## thermal ALD of Rh on Rh(111) from RhCl3, then AlH3(N(CH3)3), doses: 10 Pa for 2 s then 100 Pa for 10 s, with 5 s purges
a mean-field microkinetic model on optB88-vdW//rev-vdW-DF2 (worse than guessing on published processes) results
remark: this model missed its lab check; some by-products' volatility is assumed; saturation is unsure, as dense layers rebuild the surface; the cycles deposit an excess of the co-reactant's metal, off the film's composition, with solid C favoured; the co-reactant alone keeps depositing its own metal
net Rh GPC at 300 °C: 26 atoms/nm²